Task: estimate the HSEsol result for In substituting for Al in LuAuAl [P31m] (1 in 9).
Answer: DOS near E$_F$ (about ±0.4 eV) 0.396 states/eV per atom